Computed values

the reaction Ru(acac)2(CO)2(g) + 25/3 O3(g) → Ru(s) + 12 CO2(g) + 7 H2O(g), acac: acetylacetonate; ωB97M-V with measured sublimation enthalpies (remark: this method missed its lab check); ΔH(298 K) of reaction -69.84 eV